First-principles data

Ti on Hf's site in monoclinic HfO2 [P21/c] (charge +1, spin 1/2, about C1 symmetry, nucleus: O with 3 Hf at 2.03 to 2.18 Å, 2.76 Å from the atom with the most spin) was studied in PBEsol on HSE06 geometries (remark: the sign means little, as η is near 1), where its CQ(¹⁷O) equals -1.22 MHz.
Within DD-PBE0 on HSE06 geometries, a nearest-neighbor H_i–H_i pair in hafnon (hafnium(IV) silicate) (charge -1, spin 1/2, about C2 symmetry, nucleus: O with 1 Si at 1.64 Å and 2 Hf at 2.12 to 2.31 Å, 1.98 Å from the atom with the most spin, mean of 2 alike) (remark: this charge is never the stable one; the sign means little, as η is near 1) is found to have a CQ(¹⁷O) of -2.89 MHz.
The point defect Sb_Ga in InGaZnO4 (indium gallium zinc oxide) [P2/m] (Ga and Zn ordered in rows, charge +1, spin 1/2, about Cs symmetry, nucleus: O with 1 Ga at 1.91 Å, 2 Zn at 2.06 Å and 1 Sb at 2.15 Å, 2.15 Å from the atom with the most spin) was studied in r2SCAN on HSE06 geometries (remark: this charge is never the stable one), where its CQ(¹⁷O) equals -2.29 MHz and its atomic spin population (Voronoi partitioning) equals 0.068 electrons.
Within PBEsol on HSE06 geometries, the point defect Co_Ga in beta-gallium sesquioxide [C2/m] (charge -1, spin 3/2, on the Ga site with 6 O at a mean 2.00 Å, about Cs symmetry, nucleus: O with 2 Ga at 1.80 to 1.89 Å and 1 Co at 2.05 Å, 2.05 Å from the atom with the most spin, mean of 2 alike) (remark: the sign means little, as η is near 1) is found to have a CQ(¹⁷O) of -4.05 MHz.
Within r2SCAN on HSE06 geometries, the point defect N_i in low quartz (silicon(IV) oxide) (charge 0, spin 1/2, about C1 symmetry, nucleus: O with 2 Si at 1.60 to 1.61 Å, 2.65 Å from the atom with the most spin) is found to have a CQ(¹⁷O) of -5.45 MHz and an atomic spin population (Voronoi partitioning) of 0.010 electrons.
Within r2SCAN on HSE06 geometries, a nearest-neighbor O_i–O_N pair in β-trisilicon tetranitride [P6_3/m] (charge 0, spin 1/2, on the N site with 3 Si at a mean 1.73 Å, about Cs symmetry, nucleus: O with 1 Si at 1.64 Å, part of the defect and with the most spin) is found to have a CQ(¹⁷O) of -9.86 MHz and an atomic spin population (Voronoi partitioning) of 0.614 electrons.
The point defect Fe_Zr in monoclinic zirconium(IV) oxide [P2_1/c] (charge -1, spin 5/2, about C1 symmetry, nucleus: O with 2 Zr at 2.03 to 2.04 Å and 1 Fe at 2.05 Å, 2.05 Å from the atom with the most spin) was studied in r2SCAN on HSE06 geometries, where its CQ(¹⁷O) equals -1.12 MHz and its atomic spin population (Voronoi partitioning) equals 0.133 electrons.
The point defect V_O in zircon (ZrSiO4) (charge -1, spin 1/2, about Cs symmetry, nucleus: O with 1 Si at 1.61 Å and 2 Zr at 2.21 to 2.26 Å, 2.26 Å from the atom with the most spin) was studied in PBEsol on HSE06 geometries (remark: the sign means little, as η is near 1), where its CQ(¹⁷O) equals 2.53 MHz.
Within r2SCAN on HSE06 geometries, the point defect Cu_In in bixbyite diindium trioxide [Ia-3] (charge -1, spin 1/2, on the In site with 6 O at a mean 2.19 Å, about C2 symmetry, nucleus: O with 3 In at 2.07 to 2.14 Å, 2.43 Å from the atom with the most spin, mean of 2 alike) (remark: the sign means little, as η is near 1) is found to have a CQ(¹⁷O) of 2.39 MHz.
The point defect Al_Hf in HfZrO4 (hafnium zirconate) [Pc] (polar orthorhombic phase, Hf and Zr in alternate (001) planes, charge +1, spin 1, about C1 symmetry, nucleus: O with 1 Al at 1.94 Å, 1 Zr at 2.41 Å and 1 Hf at 2.57 Å, with the most spin) was studied in r2SCAN on HSE06 geometries (remark: a lower, rearranged state exists), where its CQ(¹⁷O) equals -12.9 MHz and its atomic spin population (Voronoi partitioning) equals 0.842 electrons.
The point defect C_Al in α-aluminum(III) oxide [R-3c] (charge +2, spin 1/2, about C1 symmetry, nucleus: O with 3 Al at 1.77 to 1.86 Å, 2.73 Å from the atom with the most spin) was studied in r2SCAN on HSE06 geometries, where its CQ(¹⁷O) equals 3.78 MHz and its atomic spin population (Voronoi partitioning) equals 0.031 electrons.
Within r2SCAN on HSE06 geometries, the point defect Sb_Si in Si2N2O (disilicon dinitride oxide) [Cmc2_1] (charge 0, spin 1/2, about C1 symmetry, nucleus: O with 1 Si at 1.64 Å and 1 Sb at 1.98 Å, 1.98 Å from the atom with the most spin) is found to have a CQ(¹⁷O) of 4.17 MHz and an atomic spin population (Voronoi partitioning) of 0.220 electrons.
Al on Ti's site in tetragonal SrTiO3 [I4/mcm] (charge +1, spin 1, about C1 symmetry, nucleus: O with 1 Al at 1.87 Å, 1 Ti at 2.04 Å and 4 Sr at 2.76 to 2.81 Å, 2.58 Å from the atom with the most spin) was studied in r2SCAN on HSE06 geometries (remark: some of the distortion may be the host's own), where its CQ(¹⁷O) equals -1.27 MHz and its atomic spin population (Voronoi partitioning) equals 0.257 electrons.
The point defect N_O in wurtzite zinc monoxide (charge +2, spin 1/2, about Cs symmetry, nucleus: O with 1 N at 1.36 Å and 1 Zn at 2.00 Å, 1.36 Å from the atom with the most spin) was studied in r2SCAN on HSE06 geometries (remark: this charge is never the stable one), where its CQ(¹⁷O) equals -11.0 MHz and its atomic spin population (Voronoi partitioning) equals 0.333 electrons.
Within r2SCAN on HSE06 geometries, the point defect B_Ge in quartz-type germanium(IV) oxide (charge 0, spin 1/2, about C1 symmetry, nucleus: O with 1 Ge at 1.78 Å, with the most spin) is found to have a CQ(¹⁷O) of -14.6 MHz and an atomic spin population (Voronoi partitioning) of 0.934 electrons.